Within HSE06-D3(BJ)//r2SCAN+rVV10 with a ωB97M-V cluster correction, the reaction O-SiH3* + iPrOH → O-SiH2(OiPr)* + H2 (co-reactant's ligand exchange; following O-H* + SiH3(NiPr2) → O-SiH3* + HNiPr2; the grafted Si is bonded to one O of the surface) on α-cristobalite SiO2(101) with 4.9 single silanols per nm² (1.63 nm² cell) (remark: not checked against measurements) is found to have an adsorption energy before reaction (negative if bound) of -0.88 eV, a reaction energy (from the separated reactants to the separated products) of -1.39 eV, a reaction energy (from the separated reactants to the adsorbed products, before desorption) of -1.45 eV and a desorption energy of the gaseous product of 0.06 eV.
Within rev-vdW-DF2//r2SCAN+rVV10, the etch step (*Ge)Ge(OH)3 + HF(g) → *GeH + GeF(OH)3(g) (HF breaking the last Ge-Ge back bond) on slab of Ge(111) whose top-layer atoms are each capped with one H (cell area 1.25 nm²) (remark: not checked against measurements) is found to have an adsorption energy before reaction (negative if bound) of -0.59 eV, a reaction energy (from the separated reactants to the separated products) of 0.23 eV, a reaction energy (from the separated reactants to the adsorbed products, before desorption) of -0.02 eV and a desorption energy of the gaseous product of 0.24 eV.
Within RPBE//r2SCAN+rVV10, the etch step (*Si)2(*SiH)Si(OH) + HBr(g) → (*Si)2SiBr(OH) + *SiH2 (HBr breaking the Si-Si dimer bond) on silicon (100)-(2×1) whose dimers each hold one OH and one hydrogen, with all OH on the same side of the row (1.18 nm² supercell) (remark: not checked against measurements; a proton is already shared or passed in the adsorbed state; the surface is metastable, as it has a lower form) is found to have an adsorption energy before reaction (negative if bound) of -0.08 eV.